{"formula": "Cs2NaAlF6", "sg": "Fm-3m", "case": "neutral Na-on-Al antisite, 40-atom cell", "xc": "DFT (r2SCAN)", "total magnetization of the cell [μ_B]": 2, "largest atomic spin magnetic moment [μ_B]": 0.226}